crystal  theory  remark  activation barrier from the separately adsorbed reactants [eV]
CH2C(CH2)CHO* + O* → CH2C(CH2)CO* + OH* step on the (0001) surface of Ru  r2SCAN+rVV10//rev-vdW-DF2  the same calculation in rev-vdW-DF2 missed its lab check  1.63
the reaction cyclo[CCCH2CH2CHCHCH2CH]* + O* → cyclo[CCCH2CHCHCHCH2CH]* + OH* on Rh(211)  rev-vdW-DF2  this method missed its lab check  1.49